crystal  symmetry  theory  result
SrCo2Ga  R-3m, rhombohedral  r2SCAN  nearest neighbours (Co–Ga) 2.41 Å; nearest neighbours (Sr–Co) 2.90 Å
C10H6Cd2Cl4CuN4O4  C2/c, monoclinic  r2SCAN+rVV10  net moment 0.00 μB per atom
CaY2Au6  P6/mmm, hexagonal  r2SCAN  field gradient Vzz (Ca) 0.82 ×10²¹ V/m²; field gradient's asymmetry (Ca) 0.00; quadrupole coupling size (Ca) 0.813 MHz; highest NQR line (Ca) 0.174 MHz; field gradient Vzz (Y) -1.46 ×10²¹ V/m²; field gradient's asymmetry (Y) 0.00
C7H7CaNO6  C2/c, monoclinic  r2SCAN+rVV10  elastic constant (C11) 111 GPa; elastic constant (C12) 30.9 GPa; elastic constant (C13) 7.4 GPa; elastic constant (C22) 83.3 GPa; elastic constant (C23) 10.8 GPa; elastic constant (C33) 18.0 GPa